Computed values

| Formula | Case | Method | Remark | Binding energy of the Pd 3d5/2 photoemission line (zero at the Fermi level, calibrated using one measured line) [eV] | Pd 3d5/2 CLS relative to the substrate component [eV] | Screening component of the substrate-referenced palladium 3d5/2 binding-energy shift [eV] |
|---|---|---|---|---|---|---|
| bare Pd(111) | surface Pd atom (bonded to 9 Pd, and to Mo of the adsorbate; 0.1 Å below the adsorbate-free surface's top heavy atom; one of 2 alike) beside the adsorbed product of the step MoCl5 → MoCl4* + Cl*, coverage 0.95 per nm² | r2SCAN ΔSCF on r2SCAN+rVV10 geometries | its lab check passed, but had no case like this; may be in another magnetic state; the product may have lower forms; may include a change of magnetic state | 335.51 | 0.43 | 0.02 |